Within DFT (PBEsol), rhombohedral AlAs2Ga4P3 in R3m, No. 160 is found to have a K0 of 79 GPa.

Within PET-MAD-S 1.6 (machine-learned potential), tetragonal CaPt2Y in P4/mmm, No. 123 is found to have a K0 of 73 GPa.

tetragonal AgRuTiY in P4mm, No. 99 was studied in DFT (PBEsol), where its K0 equals 120 GPa.

Within PET-OMat-S (machine-learned potential), Pb6SSe5 in C2/m is found to have a K0 of 45 GPa.

Within MACE-MPA-0 (machine-learned potential), tetragonal CuGeMn2 in P4/mmm, No. 123 is found to have a K0 of 128 GPa.

Within rVV10, orthorhombic PbS2Zn in Pmn21, No. 31 is found to have a K0 of 25 GPa.

trigonal I6TiV in P-31m, No. 162 was studied in rVV10 (remark: not the ground state), where its K0 equals 15 GPa.

tetragonal Cs2F5OSb in I4mm, No. 107 was studied in SevenNet-l3i5 (machine-learned potential), where its K0 equals 12 GPa.

trigonal BeS6Zn5 in P3m1, No. 156 was studied in DFT (PBEsol), where its K0 equals 81 GPa.

Within PET-OMAD-S (machine-learned potential), SrMg2N2 in P-3m1 is found to have a K0 of 97 GPa.

Within PET-OMat-S (machine-learned potential), trigonal OsV2 in P-3m1, No. 164 is found to have a K0 of 255 GPa.

Within PET-OMAD-S (machine-learned potential), LuOs2Si2 in I4/mmm is found to have a K0 of 173 GPa.